Relaxed structures from a DFT study of Ir(acac)3 adsorbed on Ir(111) precovered with 3.7 CH3 per nm²

They can include metastable forms and reference structures, such as a clean host or a free molecule. Learned potentials proposed many of the starting structures, and made any amorphous part.

A slab (C6H18Ir150), relaxed in rev-vdW-DF2 with the first 100 atoms held:
174
Lattice="13.643 0 0 -6.8215 11.8152 0 0 0 27.5" pbc="T T F"
Ir 1.364 0.788 6
Ir 4.093 0.788 6
Ir 6.821 0.788 6
Ir 9.55 0.788 6
Ir 12.279 0.788 6
Ir 0 3.151 6
Ir 2.729 3.151 6
Ir 5.457 3.151 6
Ir 8.186 3.151 6
Ir 10.914 3.151 6
Ir -1.364 5.514 6
Ir 1.364 5.514 6
Ir 4.093 5.514 6
Ir 6.822 5.514 6
Ir 9.55 5.514 6
Ir -2.729 7.877 6
Ir 0 7.877 6
Ir 2.729 7.877 6
Ir 5.457 7.877 6
Ir 8.186 7.877 6
Ir -4.093 10.24 6
Ir -1.364 10.24 6
Ir 1.364 10.24 6
Ir 4.093 10.24 6
Ir 6.822 10.24 6
Ir 0 0 8.228
Ir 2.729 0 8.228
Ir 5.457 0 8.228
Ir 8.186 0 8.228
Ir 10.914 0 8.228
Ir -1.364 2.363 8.228
Ir 1.364 2.363 8.228
Ir 4.093 2.363 8.228
Ir 6.822 2.363 8.228
Ir 9.55 2.363 8.228
Ir -2.729 4.726 8.228
Ir 0 4.726 8.228
Ir 2.729 4.726 8.228
Ir 5.457 4.726 8.228
Ir 8.186 4.726 8.228
Ir -4.093 7.089 8.228
Ir -1.364 7.089 8.228
Ir 1.364 7.089 8.228
Ir 4.093 7.089 8.228
Ir 6.821 7.089 8.228
Ir -5.457 9.452 8.228
Ir -2.729 9.452 8.228
Ir 0 9.452 8.228
Ir 2.729 9.452 8.228
Ir 5.457 9.452 8.228
Ir 0 1.575 10.456
Ir 2.729 1.575 10.456
Ir 5.457 1.575 10.456
Ir 8.186 1.575 10.456
Ir 10.914 1.575 10.456
Ir -1.364 3.938 10.456
Ir 1.364 3.938 10.456
Ir 4.093 3.938 10.456
Ir 6.822 3.938 10.456
Ir 9.55 3.938 10.456
Ir -2.729 6.301 10.456
Ir 0 6.301 10.456
Ir 2.729 6.301 10.456
Ir 5.457 6.301 10.456
Ir 8.186 6.301 10.456
Ir -4.093 8.665 10.456
Ir -1.364 8.665 10.456
Ir 1.364 8.665 10.456
Ir 4.093 8.665 10.456
Ir 6.821 8.665 10.456
Ir -5.457 11.027 10.456
Ir -2.729 11.027 10.456
Ir 0 11.027 10.456
Ir 2.729 11.027 10.456
Ir 5.457 11.027 10.456
Ir 1.364 0.788 12.684
Ir 4.093 0.788 12.684
Ir 6.821 0.788 12.684
Ir 9.55 0.788 12.684
Ir 12.279 0.788 12.684
Ir 0 3.151 12.684
Ir 2.729 3.151 12.684
Ir 5.457 3.151 12.684
Ir 8.186 3.151 12.684
Ir 10.914 3.151 12.684
Ir -1.364 5.514 12.684
Ir 1.364 5.514 12.684
Ir 4.093 5.514 12.684
Ir 6.822 5.514 12.684
Ir 9.55 5.514 12.684
Ir -2.729 7.877 12.684
Ir 0 7.877 12.684
Ir 2.729 7.877 12.684
Ir 5.457 7.877 12.684
Ir 8.186 7.877 12.684
Ir -4.093 10.24 12.684
Ir -1.364 10.24 12.684
Ir 1.364 10.24 12.684
Ir 4.093 10.24 12.684
Ir 6.822 10.24 12.684
Ir 5.456 0.008 14.911
Ir -1.359 2.361 14.893
Ir 1.369 2.373 14.913
Ir 4.099 2.357 14.908
Ir 6.812 2.357 14.913
Ir 9.545 2.366 14.899
Ir -2.727 4.732 14.897
Ir 0.01 4.722 14.912
Ir 2.721 4.718 14.914
Ir 5.458 4.726 14.897
Ir 8.186 4.737 14.913
Ir -1.366 7.1 14.916
Ir 1.366 7.088 14.89
Ir 4.096 7.1 14.914
Ir 6.83 7.087 14.908
Ir 9.543 7.086 14.911
Ir -2.72 9.447 14.913
Ir -0.011 9.448 14.916
Ir 2.738 9.446 14.912
Ir 5.451 9.444 14.913
Ir -5.456 9.463 14.915
Ir -6.806 11.806 14.916
Ir -4.102 11.809 14.915
Ir 1.36 11.811 14.897
Ir 4.098 11.811 14.893
Ir -0.016 1.58 17.071
Ir 2.729 1.578 17.064
Ir 8.198 1.575 17.078
Ir 10.912 1.577 17.083
Ir -1.376 3.934 17.074
Ir 4.102 3.947 17.07
Ir 6.817 3.941 17.075
Ir 9.557 3.928 17.078
Ir -2.728 6.286 17.071
Ir 0.007 6.306 17.073
Ir 2.721 6.306 17.074
Ir 5.455 6.289 17.07
Ir -4.094 8.664 17.064
Ir 1.364 8.656 17.073
Ir 6.819 8.663 17.064
Ir -2.728 11.029 17.064
Ir 0.014 11.035 17.071
Ir 2.726 11.04 17.074
Ir 5.445 11.039 17.071
Ir 5.456 1.575 17.219
Ir 1.359 3.939 17.221
Ir 8.186 6.303 17.22
Ir -1.361 8.663 17.223
Ir 4.09 8.668 17.221
Ir -5.458 11.028 17.221
C 5.433 1.559 19.341
C 1.377 3.905 19.341
C 8.188 6.331 19.341
C -1.395 8.683 19.343
C 4.128 8.67 19.341
C -5.443 11.02 19.343
H 5.408 0.521 19.701
H 4.544 2.096 19.702
H 6.339 2.055 19.715
H 1.409 2.866 19.696
H 0.465 4.391 19.715
H 2.26 4.448 19.705
H 8.224 5.299 19.715
H 7.273 6.821 19.702
H 9.068 6.883 19.701
H -1.406 7.649 19.715
H 4.1 7.633 19.705
H -2.293 9.21 19.696
H -0.498 9.197 19.715
H 3.253 9.217 19.716
H 5.045 9.161 19.696
H -5.444 9.983 19.708
H -6.338 11.539 19.712
H -4.543 11.535 19.708

A slab (C6H18Ir150), relaxed in rev-vdW-DF2 with the first 100 atoms held:
174
Lattice="13.643 0 0 -6.8215 11.8152 0 0 0 27.5" pbc="T T F"
Ir 1.364 0.788 6
Ir 4.093 0.788 6
Ir 6.821 0.788 6
Ir 9.55 0.788 6
Ir 12.279 0.788 6
Ir 0 3.151 6
Ir 2.729 3.151 6
Ir 5.457 3.151 6
Ir 8.186 3.151 6
Ir 10.914 3.151 6
Ir -1.364 5.514 6
Ir 1.364 5.514 6
Ir 4.093 5.514 6
Ir 6.822 5.514 6
Ir 9.55 5.514 6
Ir -2.729 7.877 6
Ir 0 7.877 6
Ir 2.729 7.877 6
Ir 5.457 7.877 6
Ir 8.186 7.877 6
Ir -4.093 10.24 6
Ir -1.364 10.24 6
Ir 1.364 10.24 6
Ir 4.093 10.24 6
Ir 6.822 10.24 6
Ir 0 0 8.228
Ir 2.729 0 8.228
Ir 5.457 0 8.228
Ir 8.186 0 8.228
Ir 10.914 0 8.228
Ir -1.364 2.363 8.228
Ir 1.364 2.363 8.228
Ir 4.093 2.363 8.228
Ir 6.822 2.363 8.228
Ir 9.55 2.363 8.228
Ir -2.729 4.726 8.228
Ir 0 4.726 8.228
Ir 2.729 4.726 8.228
Ir 5.457 4.726 8.228
Ir 8.186 4.726 8.228
Ir -4.093 7.089 8.228
Ir -1.364 7.089 8.228
Ir 1.364 7.089 8.228
Ir 4.093 7.089 8.228
Ir 6.821 7.089 8.228
Ir -5.457 9.452 8.228
Ir -2.729 9.452 8.228
Ir 0 9.452 8.228
Ir 2.729 9.452 8.228
Ir 5.457 9.452 8.228
Ir 0 1.575 10.456
Ir 2.729 1.575 10.456
Ir 5.457 1.575 10.456
Ir 8.186 1.575 10.456
Ir 10.914 1.575 10.456
Ir -1.364 3.938 10.456
Ir 1.364 3.938 10.456
Ir 4.093 3.938 10.456
Ir 6.822 3.938 10.456
Ir 9.55 3.938 10.456
Ir -2.729 6.301 10.456
Ir 0 6.301 10.456
Ir 2.729 6.301 10.456
Ir 5.457 6.301 10.456
Ir 8.186 6.301 10.456
Ir -4.093 8.665 10.456
Ir -1.364 8.665 10.456
Ir 1.364 8.665 10.456
Ir 4.093 8.665 10.456
Ir 6.821 8.665 10.456
Ir -5.457 11.027 10.456
Ir -2.729 11.027 10.456
Ir 0 11.027 10.456
Ir 2.729 11.027 10.456
Ir 5.457 11.027 10.456
Ir 1.364 0.788 12.684
Ir 4.093 0.788 12.684
Ir 6.821 0.788 12.684
Ir 9.55 0.788 12.684
Ir 12.279 0.788 12.684
Ir 0 3.151 12.684
Ir 2.729 3.151 12.684
Ir 5.457 3.151 12.684
Ir 8.186 3.151 12.684
Ir 10.914 3.151 12.684
Ir -1.364 5.514 12.684
Ir 1.364 5.514 12.684
Ir 4.093 5.514 12.684
Ir 6.822 5.514 12.684
Ir 9.55 5.514 12.684
Ir -2.729 7.877 12.684
Ir 0 7.877 12.684
Ir 2.729 7.877 12.684
Ir 5.457 7.877 12.684
Ir 8.186 7.877 12.684
Ir -4.093 10.24 12.684
Ir -1.364 10.24 12.684
Ir 1.364 10.24 12.684
Ir 4.093 10.24 12.684
Ir 6.822 10.24 12.684
Ir 0.002 0.005 14.896
Ir 10.915 0.011 14.912
Ir 1.362 2.375 14.916
Ir 4.092 2.361 14.893
Ir 6.823 2.363 14.9
Ir 9.564 2.358 14.912
Ir 12.271 2.36 14.912
Ir -2.724 4.736 14.911
Ir 0.009 4.721 14.912
Ir 2.72 4.723 14.912
Ir 5.456 4.739 14.913
Ir 8.188 4.727 14.893
Ir -4.081 7.084 14.915
Ir -1.373 7.083 14.914
Ir 1.365 7.099 14.914
Ir 4.099 7.083 14.911
Ir 6.814 7.084 14.913
Ir -5.452 9.447 14.897
Ir 0.008 9.445 14.909
Ir 2.719 9.443 14.916
Ir -2.724 9.46 14.912
Ir 5.454 9.45 14.897
Ir -4.083 11.81 14.912
Ir -1.374 11.805 14.912
Ir 1.368 11.813 14.894
Ir 0.001 1.56 17.071
Ir 2.735 1.578 17.072
Ir 5.461 1.587 17.078
Ir 8.175 1.571 17.078
Ir -1.366 3.938 17.064
Ir 4.095 3.924 17.072
Ir 6.83 3.933 17.078
Ir 9.536 3.94 17.069
Ir -0.001 6.301 17.064
Ir 2.731 6.303 17.064
Ir 8.183 6.294 17.073
Ir -4.107 8.667 17.071
Ir -1.364 8.668 17.064
Ir 4.104 8.676 17.07
Ir 6.824 8.678 17.078
Ir -5.468 11.026 17.076
Ir 0.009 11.038 17.07
Ir 2.722 11.034 17.075
Ir 5.464 11.019 17.078
Ir 10.915 1.578 17.218
Ir 1.367 3.937 17.222
Ir -2.732 6.301 17.222
Ir 5.457 6.302 17.215
Ir 1.363 8.666 17.221
Ir -2.732 11.028 17.216
C 10.934 1.598 19.339
C 1.35 3.964 19.343
C -2.699 6.301 19.343
C 5.427 6.304 19.336
C 1.354 8.641 19.342
C -2.716 10.995 19.337
H 10.945 0.564 19.71
H 10.032 2.11 19.702
H 11.829 2.127 19.696
H 1.339 2.931 19.716
H 0.454 4.492 19.698
H 2.249 4.477 19.711
H -2.727 5.266 19.711
H 5.416 5.267 19.7
H -3.577 6.846 19.716
H -1.783 6.794 19.7
H 4.53 6.83 19.692
H 6.324 6.817 19.708
H 1.353 7.601 19.7
H 0.457 9.157 19.711
H 2.251 9.156 19.714
H -2.687 9.956 19.692
H -3.627 11.484 19.71
H -1.831 11.537 19.701

A slab (C6H18Ir150), relaxed in rev-vdW-DF2 with the first 100 atoms held:
174
Lattice="13.643 0 0 -6.8215 11.8152 0 0 0 27.5" pbc="T T F"
Ir 1.364 0.788 6
Ir 4.093 0.788 6
Ir 6.821 0.788 6
Ir 9.55 0.788 6
Ir 12.279 0.788 6
Ir 0 3.151 6
Ir 2.729 3.151 6
Ir 5.457 3.151 6
Ir 8.186 3.151 6
Ir 10.914 3.151 6
Ir -1.364 5.514 6
Ir 1.364 5.514 6
Ir 4.093 5.514 6
Ir 6.822 5.514 6
Ir 9.55 5.514 6
Ir -2.729 7.877 6
Ir 0 7.877 6
Ir 2.729 7.877 6
Ir 5.457 7.877 6
Ir 8.186 7.877 6
Ir -4.093 10.24 6
Ir -1.364 10.24 6
Ir 1.364 10.24 6
Ir 4.093 10.24 6
Ir 6.822 10.24 6
Ir 0 0 8.228
Ir 2.729 0 8.228
Ir 5.457 0 8.228
Ir 8.186 0 8.228
Ir 10.914 0 8.228
Ir -1.364 2.363 8.228
Ir 1.364 2.363 8.228
Ir 4.093 2.363 8.228
Ir 6.822 2.363 8.228
Ir 9.55 2.363 8.228
Ir -2.729 4.726 8.228
Ir 0 4.726 8.228
Ir 2.729 4.726 8.228
Ir 5.457 4.726 8.228
Ir 8.186 4.726 8.228
Ir -4.093 7.089 8.228
Ir -1.364 7.089 8.228
Ir 1.364 7.089 8.228
Ir 4.093 7.089 8.228
Ir 6.821 7.089 8.228
Ir -5.457 9.452 8.228
Ir -2.729 9.452 8.228
Ir 0 9.452 8.228
Ir 2.729 9.452 8.228
Ir 5.457 9.452 8.228
Ir 0 1.575 10.456
Ir 2.729 1.575 10.456
Ir 5.457 1.575 10.456
Ir 8.186 1.575 10.456
Ir 10.914 1.575 10.456
Ir -1.364 3.938 10.456
Ir 1.364 3.938 10.456
Ir 4.093 3.938 10.456
Ir 6.822 3.938 10.456
Ir 9.55 3.938 10.456
Ir -2.729 6.301 10.456
Ir 0 6.301 10.456
Ir 2.729 6.301 10.456
Ir 5.457 6.301 10.456
Ir 8.186 6.301 10.456
Ir -4.093 8.665 10.456
Ir -1.364 8.665 10.456
Ir 1.364 8.665 10.456
Ir 4.093 8.665 10.456
Ir 6.821 8.665 10.456
Ir -5.457 11.027 10.456
Ir -2.729 11.027 10.456
Ir 0 11.027 10.456
Ir 2.729 11.027 10.456
Ir 5.457 11.027 10.456
Ir 1.364 0.788 12.684
Ir 4.093 0.788 12.684
Ir 6.821 0.788 12.684
Ir 9.55 0.788 12.684
Ir 12.279 0.788 12.684
Ir 0 3.151 12.684
Ir 2.729 3.151 12.684
Ir 5.457 3.151 12.684
Ir 8.186 3.151 12.684
Ir 10.914 3.151 12.684
Ir -1.364 5.514 12.684
Ir 1.364 5.514 12.684
Ir 4.093 5.514 12.684
Ir 6.822 5.514 12.684
Ir 9.55 5.514 12.684
Ir -2.729 7.877 12.684
Ir 0 7.877 12.684
Ir 2.729 7.877 12.684
Ir 5.457 7.877 12.684
Ir 8.186 7.877 12.684
Ir -4.093 10.24 12.684
Ir -1.364 10.24 12.684
Ir 1.364 10.24 12.684
Ir 4.093 10.24 12.684
Ir 6.822 10.24 12.684
Ir 5.457 0.008 14.91
Ir 10.918 0.008 14.91
Ir 1.366 2.36 14.898
Ir 4.105 2.353 14.912
Ir 6.816 2.359 14.914
Ir 9.556 2.359 14.914
Ir 12.267 2.352 14.913
Ir -0.002 4.725 14.899
Ir 2.732 4.724 14.898
Ir 5.462 4.724 14.894
Ir 8.186 4.733 14.915
Ir 10.913 4.724 14.893
Ir -1.366 7.103 14.915
Ir 1.366 7.093 14.891
Ir 4.097 7.104 14.914
Ir 6.832 7.086 14.909
Ir 9.542 7.085 14.911
Ir -2.72 9.447 14.913
Ir -0.01 9.449 14.917
Ir 2.74 9.448 14.915
Ir 5.449 9.446 14.915
Ir -5.456 9.462 14.913
Ir -6.813 11.807 14.909
Ir -4.1 11.806 14.912
Ir 1.365 11.813 14.895
Ir 0.008 1.586 17.069
Ir 2.72 1.588 17.07
Ir 8.185 1.571 17.073
Ir 1.363 3.94 17.085
Ir 6.812 3.942 17.074
Ir 9.556 3.942 17.072
Ir -1.359 3.95 17.078
Ir 4.09 3.95 17.077
Ir -2.726 6.286 17.071
Ir 0.01 6.294 17.079
Ir 2.718 6.292 17.078
Ir 5.452 6.288 17.069
Ir -4.093 8.664 17.063
Ir 1.363 8.653 17.073
Ir 6.82 8.662 17.063
Ir -2.729 11.03 17.064
Ir 0.012 11.034 17.072
Ir 2.716 11.03 17.071
Ir 5.458 11.031 17.064
Ir 5.456 1.575 17.223
Ir 10.911 1.577 17.219
Ir 8.186 6.301 17.224
Ir -1.363 8.664 17.217
Ir 4.091 8.666 17.219
Ir -5.458 11.03 17.218
C 10.93 1.55 19.34
C 5.443 1.553 19.343
C 8.185 6.333 19.345
C -1.395 8.682 19.338
C 4.127 8.683 19.34
C -5.455 11.012 19.341
H 5.438 0.515 19.703
H 10.887 0.512 19.698
H 11.85 2.029 19.702
H 4.546 2.075 19.705
H 6.341 2.066 19.715
H 10.057 2.102 19.713
H 8.188 5.3 19.72
H 7.285 6.85 19.704
H 9.081 6.857 19.705
H -1.399 7.648 19.709
H 4.135 7.649 19.71
H -2.296 9.204 19.691
H -0.5 9.202 19.709
H 3.23 9.198 19.711
H 5.025 9.209 19.693
H -5.436 9.974 19.7
H -6.362 11.512 19.711
H -4.569 11.546 19.711

A slab (C6H18Ir150), relaxed in rev-vdW-DF2 with the first 100 atoms held:
174
Lattice="13.643 0 0 -6.8215 11.8152 0 0 0 27.5" pbc="T T F"
Ir 1.364 0.788 6
Ir 4.093 0.788 6
Ir 6.821 0.788 6
Ir 9.55 0.788 6
Ir 12.279 0.788 6
Ir 0 3.151 6
Ir 2.729 3.151 6
Ir 5.457 3.151 6
Ir 8.186 3.151 6
Ir 10.914 3.151 6
Ir -1.364 5.514 6
Ir 1.364 5.514 6
Ir 4.093 5.514 6
Ir 6.822 5.514 6
Ir 9.55 5.514 6
Ir -2.729 7.877 6
Ir 0 7.877 6
Ir 2.729 7.877 6
Ir 5.457 7.877 6
Ir 8.186 7.877 6
Ir -4.093 10.24 6
Ir -1.364 10.24 6
Ir 1.364 10.24 6
Ir 4.093 10.24 6
Ir 6.822 10.24 6
Ir 0 0 8.228
Ir 2.729 0 8.228
Ir 5.457 0 8.228
Ir 8.186 0 8.228
Ir 10.914 0 8.228
Ir -1.364 2.363 8.228
Ir 1.364 2.363 8.228
Ir 4.093 2.363 8.228
Ir 6.822 2.363 8.228
Ir 9.55 2.363 8.228
Ir -2.729 4.726 8.228
Ir 0 4.726 8.228
Ir 2.729 4.726 8.228
Ir 5.457 4.726 8.228
Ir 8.186 4.726 8.228
Ir -4.093 7.089 8.228
Ir -1.364 7.089 8.228
Ir 1.364 7.089 8.228
Ir 4.093 7.089 8.228
Ir 6.821 7.089 8.228
Ir -5.457 9.452 8.228
Ir -2.729 9.452 8.228
Ir 0 9.452 8.228
Ir 2.729 9.452 8.228
Ir 5.457 9.452 8.228
Ir 0 1.575 10.456
Ir 2.729 1.575 10.456
Ir 5.457 1.575 10.456
Ir 8.186 1.575 10.456
Ir 10.914 1.575 10.456
Ir -1.364 3.938 10.456
Ir 1.364 3.938 10.456
Ir 4.093 3.938 10.456
Ir 6.822 3.938 10.456
Ir 9.55 3.938 10.456
Ir -2.729 6.301 10.456
Ir 0 6.301 10.456
Ir 2.729 6.301 10.456
Ir 5.457 6.301 10.456
Ir 8.186 6.301 10.456
Ir -4.093 8.665 10.456
Ir -1.364 8.665 10.456
Ir 1.364 8.665 10.456
Ir 4.093 8.665 10.456
Ir 6.821 8.665 10.456
Ir -5.457 11.027 10.456
Ir -2.729 11.027 10.456
Ir 0 11.027 10.456
Ir 2.729 11.027 10.456
Ir 5.457 11.027 10.456
Ir 1.364 0.788 12.684
Ir 4.093 0.788 12.684
Ir 6.821 0.788 12.684
Ir 9.55 0.788 12.684
Ir 12.279 0.788 12.684
Ir 0 3.151 12.684
Ir 2.729 3.151 12.684
Ir 5.457 3.151 12.684
Ir 8.186 3.151 12.684
Ir 10.914 3.151 12.684
Ir -1.364 5.514 12.684
Ir 1.364 5.514 12.684
Ir 4.093 5.514 12.684
Ir 6.822 5.514 12.684
Ir 9.55 5.514 12.684
Ir -2.729 7.877 12.684
Ir 0 7.877 12.684
Ir 2.729 7.877 12.684
Ir 5.457 7.877 12.684
Ir 8.186 7.877 12.684
Ir -4.093 10.24 12.684
Ir -1.364 10.24 12.684
Ir 1.364 10.24 12.684
Ir 4.093 10.24 12.684
Ir 6.822 10.24 12.684
Ir 5.456 0.009 14.912
Ir 8.187 0.002 14.893
Ir 10.919 0.014 14.912
Ir 1.366 2.374 14.914
Ir 4.102 2.357 14.912
Ir 6.81 2.359 14.916
Ir 9.56 2.357 14.912
Ir 12.274 2.355 14.912
Ir -2.721 4.724 14.896
Ir 0.01 4.718 14.915
Ir 2.722 4.718 14.911
Ir 5.456 4.734 14.912
Ir 8.182 4.722 14.896
Ir -4.093 7.093 14.897
Ir -1.364 7.098 14.913
Ir 1.364 7.087 14.893
Ir 4.104 7.08 14.912
Ir 6.813 7.083 14.912
Ir -0.012 9.447 14.913
Ir 5.462 9.45 14.895
Ir -5.454 9.465 14.916
Ir -2.721 9.45 14.911
Ir 2.729 9.451 14.9
Ir -6.811 11.812 14.909
Ir -4.101 11.809 14.913
Ir -0.002 1.573 17.064
Ir 2.729 1.576 17.064
Ir 8.187 1.569 17.072
Ir -1.374 3.949 17.071
Ir 4.093 3.94 17.064
Ir 6.835 3.946 17.072
Ir 9.546 3.948 17.076
Ir -2.739 6.293 17.078
Ir 0.006 6.308 17.073
Ir 2.72 6.313 17.07
Ir 8.197 6.3 17.078
Ir -4.097 8.649 17.07
Ir 1.373 8.66 17.078
Ir 4.091 8.676 17.078
Ir 6.813 8.667 17.075
Ir -2.729 11.025 17.064
Ir 0.014 11.033 17.072
Ir 2.721 11.018 17.078
Ir 5.452 11.015 17.07
Ir 5.46 1.574 17.221
Ir 10.913 1.578 17.216
Ir 1.363 3.941 17.221
Ir 5.456 6.3 17.218
Ir -1.365 8.665 17.215
Ir -5.459 11.028 17.221
C 5.43 1.576 19.343
C 10.949 1.581 19.337
C 1.378 3.914 19.343
C 5.447 6.272 19.339
C -1.383 8.689 19.336
C -5.443 11.046 19.342
H 5.45 0.541 19.712
H 10.888 0.547 19.702
H 11.88 2.045 19.691
H 4.518 2.075 19.699
H 6.312 2.114 19.715
H 10.09 2.156 19.709
H 1.44 2.877 19.7
H 0.452 4.375 19.715
H 2.243 4.483 19.712
H 5.328 5.239 19.695
H 6.397 6.68 19.71
H 4.613 6.887 19.704
H -1.413 7.656 19.708
H -2.269 9.233 19.692
H -0.473 9.187 19.7
H -5.407 10.012 19.712
H -6.356 11.534 19.711
H -4.561 11.596 19.701

A slab (C21H39Ir151O6), relaxed in rev-vdW-DF2 with the first 100 atoms held:
217
Lattice="13.643 0 0 -6.8215 11.8152 0 0 0 32.5" pbc="T T F"
Ir 1.364 0.788 6
Ir 4.093 0.788 6
Ir 6.821 0.788 6
Ir 9.55 0.788 6
Ir 12.279 0.788 6
Ir 0 3.151 6
Ir 2.729 3.151 6
Ir 5.457 3.151 6
Ir 8.186 3.151 6
Ir 10.914 3.151 6
Ir -1.364 5.514 6
Ir 1.364 5.514 6
Ir 4.093 5.514 6
Ir 6.822 5.514 6
Ir 9.55 5.514 6
Ir -2.729 7.877 6
Ir 0 7.877 6
Ir 2.729 7.877 6
Ir 5.457 7.877 6
Ir 8.186 7.877 6
Ir -4.093 10.24 6
Ir -1.364 10.24 6
Ir 1.364 10.24 6
Ir 4.093 10.24 6
Ir 6.822 10.24 6
Ir 0 0 8.228
Ir 2.729 0 8.228
Ir 5.457 0 8.228
Ir 8.186 0 8.228
Ir 10.914 0 8.228
Ir -1.364 2.363 8.228
Ir 1.364 2.363 8.228
Ir 4.093 2.363 8.228
Ir 6.822 2.363 8.228
Ir 9.55 2.363 8.228
Ir -2.729 4.726 8.228
Ir 0 4.726 8.228
Ir 2.729 4.726 8.228
Ir 5.457 4.726 8.228
Ir 8.186 4.726 8.228
Ir -4.093 7.089 8.228
Ir -1.364 7.089 8.228
Ir 1.364 7.089 8.228
Ir 4.093 7.089 8.228
Ir 6.821 7.089 8.228
Ir -5.457 9.452 8.228
Ir -2.729 9.452 8.228
Ir 0 9.452 8.228
Ir 2.729 9.452 8.228
Ir 5.457 9.452 8.228
Ir 0 1.575 10.456
Ir 2.729 1.575 10.456
Ir 5.457 1.575 10.456
Ir 8.186 1.575 10.456
Ir 10.914 1.575 10.456
Ir -1.364 3.938 10.456
Ir 1.364 3.938 10.456
Ir 4.093 3.938 10.456
Ir 6.822 3.938 10.456
Ir 9.55 3.938 10.456
Ir -2.729 6.301 10.456
Ir 0 6.301 10.456
Ir 2.729 6.301 10.456
Ir 5.457 6.301 10.456
Ir 8.186 6.301 10.456
Ir -4.093 8.665 10.456
Ir -1.364 8.665 10.456
Ir 1.364 8.665 10.456
Ir 4.093 8.665 10.456
Ir 6.821 8.665 10.456
Ir -5.457 11.027 10.456
Ir -2.729 11.027 10.456
Ir 0 11.027 10.456
Ir 2.729 11.027 10.456
Ir 5.457 11.027 10.456
Ir 1.364 0.788 12.684
Ir 4.093 0.788 12.684
Ir 6.821 0.788 12.684
Ir 9.55 0.788 12.684
Ir 12.279 0.788 12.684
Ir 0 3.151 12.684
Ir 2.729 3.151 12.684
Ir 5.457 3.151 12.684
Ir 8.186 3.151 12.684
Ir 10.914 3.151 12.684
Ir -1.364 5.514 12.684
Ir 1.364 5.514 12.684
Ir 4.093 5.514 12.684
Ir 6.822 5.514 12.684
Ir 9.55 5.514 12.684
Ir -2.729 7.877 12.684
Ir 0 7.877 12.684
Ir 2.729 7.877 12.684
Ir 5.457 7.877 12.684
Ir 8.186 7.877 12.684
Ir -4.093 10.24 12.684
Ir -1.364 10.24 12.684
Ir 1.364 10.24 12.684
Ir 4.093 10.24 12.684
Ir 6.822 10.24 12.684
Ir 0 0.013 14.888
Ir 2.727 0.01 14.905
Ir 10.919 0.01 14.901
Ir -1.371 2.379 14.943
Ir 4.08 2.351 14.914
Ir 6.827 2.367 14.889
Ir 9.566 2.355 14.904
Ir -0.011 4.721 14.907
Ir 2.724 4.718 14.908
Ir 5.46 4.74 14.912
Ir 8.187 4.739 14.914
Ir 10.917 4.716 14.904
Ir -1.37 7.084 14.878
Ir 1.37 7.086 14.882
Ir 4.108 7.098 14.929
Ir 6.821 7.074 14.928
Ir 9.534 7.096 14.928
Ir -2.742 9.44 14.902
Ir 2.744 9.446 14.903
Ir 5.454 9.438 14.91
Ir 8.191 9.434 14.907
Ir 0 9.463 14.899
Ir -1.354 11.805 14.896
Ir 1.357 11.805 14.9
Ir 1.377 2.385 14.977
Ir -2.739 6.317 17.031
Ir 2.728 6.317 17.043
Ir -1.356 8.656 17.046
Ir 1.364 8.655 17.043
Ir -5.473 11.013 17.049
Ir -2.704 11.023 17.042
Ir 2.712 11.025 17.041
Ir -0.011 1.566 17.079
Ir 5.478 1.566 17.056
Ir 8.179 1.578 17.062
Ir 4.106 3.918 17.064
Ir 6.819 3.911 17.063
Ir 9.544 3.913 17.066
Ir 0.014 6.309 17.107
Ir 6.822 8.666 17.071
Ir 5.476 11.024 17.053
Ir 10.904 1.54 17.223
Ir -1.399 3.94 17.226
Ir 1.378 3.96 17.16
Ir 5.434 6.278 17.203
Ir 8.191 6.278 17.202
Ir -4.07 8.684 17.228
Ir 4.089 8.696 17.215
Ir 0.008 11.014 17.227
Ir 2.737 1.55 17.263
H -2.108 5.609 19.131
C 0.043 5.688 19.102
O 1.178 4.795 19.162
C -1.246 4.9 19.222
C 10.907 1.229 19.319
C 5.172 6.044 19.296
C 8.289 6.101 19.309
C -3.784 8.816 19.327
C 3.925 8.954 19.316
C 0.125 10.859 19.34
H -5.5 10.736 19.449
H 3.392 0.23 19.544
H 5.567 1.287 19.489
H 10.993 0.16 19.563
C 2.866 1.191 19.56
H 5.701 5.145 19.639
H 7.89 5.129 19.631
H 4.109 5.944 19.559
H 9.328 6.191 19.644
H -3.335 9.778 19.616
H 3.336 9.849 19.57
H 0.725 9.982 19.627
H 9.962 1.607 19.734
H -3.11 8.016 19.664
H 3.432 8.072 19.747
H 4.934 9.063 19.742
H 11.763 1.759 19.757
H 5.592 6.93 19.789
H 7.695 6.905 19.759
H -4.756 8.702 19.827
H -0.886 10.743 19.76
H 0.601 11.762 19.751
C 1.468 1.037 19.93
H -0.65 7.575 19.854
H 1.118 7.366 19.964
C 3.717 2.246 20.077
H 10.07 3.901 20.125
C 0.152 6.854 20.076
C -5.911 11.481 20.149
H 6.638 11.493 20.084
O 0.682 1.987 20.239
H 5.751 2.912 20.24
C 5.177 1.977 20.255
O 3.322 3.365 20.534
C -1.483 4.236 20.499
Ir 1.391 3.744 20.88
C 10.753 4.039 20.974
H 0.05 6.521 21.123
H 5.31 1.495 21.241
H -5.616 11.177 21.172
O -0.573 3.966 21.346
H 10.441 4.948 21.517
O 2.144 5.453 21.623
H 10.693 3.187 21.661
H 4.279 6.916 22.318
O 1.65 2.686 22.591
C 2.748 5.501 22.755
H 2.742 7.644 22.801
C 3.432 6.814 23.015
C 2.275 3.177 23.605
C 2.813 4.467 23.706
H 3.8 6.894 24.044
H 2.947 1.313 24.416
H 3.341 4.698 24.63
C 2.413 2.214 24.753
H 1.414 1.892 25.083
H 2.949 2.655 25.601
